With HISS, we obtain for near-interfacial V_O in an amorphous HfO2/InGa3Zn2O8 bilayer, both layers amorphous (5.0 Å into the amorphous InGa3Zn2O8 from interface 1, at a site bonded to 2 Ga + 1 Zn) (remark: one site in one model; shallow levels aren't counted; includes a wider rearrangement of the stack; a lower structure may be missing) a stable charge across the gap of amorphous InGa3Zn2O8 of 2 e. Calculations on (Mg, Zr)-codoped AlN in the rocksalt structure (12.5% and 12.5% of cation sites, respectively) (stress-free, one quasi-random Al36Mg6Zr6N48 cell) with r2SCAN+rVV10 (remark: not checked against measurements) yield a lattice constant a of 4.167 Å.